DFT results

We ran ωB97M-V/SMD//B3LYP-D4 on TS2 of H2O attack on the Si–N bond in aqueous solution, SiF3–NHSi(OH)3 Si3N4 model cluster (3 further explicit waters, in pure water, associative path; at this point: H transfer) and found that its Wiberg index of the scissile Si–N bond to the leaving group is 0.75, its q_IAO(central Si) is 1.97 e and its IAO charge on the leaving N is -1.22 e.
When the first intermediate of Si-N bond cleavage by H3PO4 in the silicon nitride cluster model Si(NH2)2(OH)-NHSiH3 in water (4 further explicit waters, etchant at 1 mol/L, associative path; at this point: adduct) is calculated with ωB97M-V/SMD//B3LYP-D4, the Wiberg index of the scissile Si–N bond to the leaving group is 0.77, the q_IAO(central Si) is 1.76 e and the IAO charge on the leaving N is -1.18 e.
When the second transition state in the aqueous cleavage of the Si-N bond of SiF3-N(SiH3)2 (a cluster model of silicon nitride) by H2O2 (keeping its O-O bond) (3 further explicit waters, etchant at 1 mol/L, associative path; at this point: H transfer) is calculated with ωB97M-V/SMD//B3LYP-D4, the Wiberg index of the scissile Si–N bond to the leaving group is 0.77, the q_IAO(central Si) is 1.99 e and the IAO charge on the leaving N is -1.33 e.
When the second activated complex formed as water breaks the Si–N bond of SiF3-NHBH2 (a cluster mimicking SiBN) in an aqueous medium (3 further explicit waters, in pure water, associative path; at this point: 3 H transfers) is calculated with ωB97M-V/SMD//B3LYP-D4, the Wiberg index of the scissile Si–N bond to the leaving group is 0.54, the q_IAO(central Si) is 1.99 e and the IAO charge on the leaving N is -0.93 e.
When the third intermediate in the aqueous cleavage of the Si-N bond of Si(NH2)(OH)2-NHSiH3 (a cluster model of silicon nitride) by HF2⁻ with NH4⁺ (3 further explicit waters, etchant at 1 mol/L, its parts already together, associative path; at this point: adduct) is calculated with ωB97M-V/SMD//B3LYP-D4, the Wiberg index of the scissile Si–N bond to the leaving group is 0.40, the q_IAO(central Si) is 1.85 e, the IAO charge on the leaving N is -0.94 e and the Wiberg bond order (WBO) of the new silicon–fluorine bond is 0.55.
When the second intermediate in the aqueous cleavage of the Si-N bond of Si(OH)3-N(SiH3)2 (a cluster model of silicon nitride) by H2O2 (keeping its O-O bond) (3 further explicit waters, etchant at 1 mol/L, associative path; at this point: adduct) is calculated with ωB97M-V/SMD//B3LYP-D4, the Wiberg index of the scissile Si–N bond to the leaving group is 0.37, the q_IAO(central Si) is 1.84 e and the IAO charge on the leaving N is -1.10 e.
When INT2 of the aqueous acid hydrolysis of the Si–N bond in the Si(NH2)2(OH)–NH2 silicon nitride model cluster with H3O⁺ (3 further explicit waters, etchant at 1 mol/L, associative path; at this point: adduct) is calculated with ωB97M-V/SMD//B3LYP-D4, the Wiberg index of the scissile Si–N bond to the leaving group is 0.40.
When the second intermediate in the aqueous cleavage of the Si-N bond of Si(OSiH3)(NH2)2-NHSiH3 (a cluster model of silicon oxynitride) by H3PO4 with H3O⁺ (3 further explicit waters, etchant at 1 mol/L, its parts already together, associative path; at this point: adduct) is calculated with ωB97M-V/SMD//B3LYP-D4, the Wiberg index of the scissile Si–N bond to the leaving group is 0.69, the q_IAO(central Si) is 1.75 e and the IAO charge on the leaving N is -1.19 e.